Simulation summary

compound	symmetry	theory	E_form [eV atom⁻¹]
Li4CaSn4Te7	P21/m, No. 11	r²SCAN+rVV10	-0.79